CaSn4Te5 in I4/m was studied in r2SCAN+rVV10, where its net moment equals 0.00 μB per atom.
BaV2O6 in Pnma was studied in r²SCAN, where its density equals 4.52 g/cm³, its energy above competing phases equals 33 meV/atom and its cohesive energy equals 5.97 eV/atom.
Na4CuTeO6 in P2/c was studied in r²SCAN (remark: the magnetic order is undecided), where its largest atomic moment equals 0.66 μB, its magnetisation equals 0.08 T and its lead of parallel spins over the best other order equals -1 meV per magnetic atom.
a (101)-oriented CoNiSi4 surface in P4/mmm (no spin) was studied in DFT-LDA, where its surface energy equals 1.59 J/m².
Within r²SCAN, AgAuSe in Cmcm is found to have a density of 8.92 g/cm³, an energy above competing phases of 22 meV/atom and a cohesive energy of 3.05 eV/atom.
Ag8In8AsTe7Se8 in C2 was studied in HSEsol, where its calculated band gap equals 0.00 eV.
Within HSE, SrSiO3 in P2_12_12_1 is found to have a calculated least direct gap of 6.61 eV.
Ba2Ho(BO3)2Cl in P21/m (atoms: as cut, against: CdTe) was studied in G0W0@r2SCAN (remark: 4f levels left out), where its calculated band gap by G0W0 equals 6.85 eV.
a (011)-oriented CaMgZn surface in Amm2 was studied in r²SCAN, where its surface energy equals 0.71 J/m².
K3Cr(O2)4 in I-42m was studied in r2SCAN+U (remark: the magnetic order is undecided), where its largest atomic moment equals 1.12 μB, its magnetisation equals 0.07 T and its lead of parallel spins over the best other order equals 0.0 meV per magnetic atom.
Mg4VN4 in P-1 was studied in r2SCAN+rVV10, where its energy of formation equals -1.05 eV per atom.
a (112)-oriented Pd5InAs surface in P4/mmm was studied in r²SCAN (remark: on (112), nearest to Pd), where its barrier to splitting adsorbed H2S in r2SCAN equals 0.14 eV, its energy of H2S's fragments side by side in r2SCAN equals -1.19 eV and its transition-state energy for splitting H2S in r2SCAN equals -0.705 eV.
Within r²SCAN, the (211) surface of ScWB4 in Pbam is found to have a surface energy of 2.38 J/m².
Within r²SCAN, AcPt2Al in P6_3/mmc is found to have a bulk modulus of 107 GPa.
Within r2SCANh, Ga12Al3BP16 in I-43m is found to have a net moment of 0.00 μB per atom.
The (112) surface of CdZnS2 in P-4m2 was studied in the study of adsorption in HSE06 (starting from r2SCAN+rVV10's structures), where its adsorption energy of CO by HSE06 equals -0.20 eV.
2H-AuAlO2 in P63/mmc was studied in r²SCAN, where its electrons' distance to the next band at their edge equals 1.74 eV, its holes' least distance to the next band, among the states near their edge equals 0.00 eV, its hole mass in the lightest direction equals 0.72 mₑ, its hole mass in the heaviest direction equals 3.39 mₑ, its distance from the holes' edge to the other spin's equals 0.00 eV and its holes' distance to the next band at their edge equals 0.21 eV.
Within r²SCAN, D019 WIr3 in P6_3/mmc is found to have a net moment of 0.00 μB per atom.
Within r²SCAN, the (100) surface of BaCuSiTe3 in Pc is found to have a surface energy of 0.32 J/m².
PbCu16Zn7Si8S32 in Cm was studied in r2SCANh, where its calculated band gap equals 2.51 eV.
Within r2SCAN+rVV10, Cd3In2Te6 in C2 is found to have a density of 5.76 g/cm³, an energy above competing phases of 8 meV/atom and a cohesive energy of 2.69 eV/atom.
Ac4N7 in P-1 was studied in r²SCAN, where its energy of formation equals -1.02 eV per atom.
CaFe2O4-type SrIn2O4 was studied in HSE, where its bulk modulus in HSE06 equals 146 GPa, its shear modulus in HSE06 equals 71 GPa and its Young's modulus in HSE06 equals 184 GPa.
PtGeSe in Pca2_1 was studied in r2SCAN+rVV10, where its net moment equals 0.00 μB per atom.